Simulation summary

MnB (Cmcm) | vdW-DF2 | D(E) averaged from about 0.2 eV below to about 0.2 eV above EF: 0.756 states/eV per atom | average band velocity magnitude at EF: 2.360 10⁵ m/s | spin polarization near the Fermi level: 28.81 % | largest atomic spin magnetic moment: 1.551 Bohr magnetons
MnFe3Pd3Ni (Pmm2), at 8 GPa | DFT (r2SCAN) | maximum first-shell Fe–neighbour separation r_max: 2.819 Å | relative volume variation: -4.113 %
Fe-Rh-Al compound FeRh2Al3 (P4/mmm) | rSCAN | D(E) averaged from about 0.2 eV below to about 0.2 eV above EF: 0.362 states/eV per atom
MoSn3S5Se3 (Cm) | DFT (r2SCAN) | ⟨d⟩ from the Mo site to its 6 NNs: 2.479 Å
ZnSeO4 (I41/a), +1.5% strain applied along the [100] axis | HSE06+BSE | power reflection coefficient at 589 nm: 10.88 % | index of refraction n for 589 nm light: 1.984
C3H6O (P21/c) | rVV10 | E_f: -0.3 eV per atom
MgCdC2N4 (R-3m) | evGW0@r²SCAN | computed minimum direct band gap: 5.236 eV
Zr-Ir-Rh-Co compound Zr8Ir5RhCo2 (Cm) | PET-OMat-S (machine-learned potential) | E_f: -0.7 eV per atom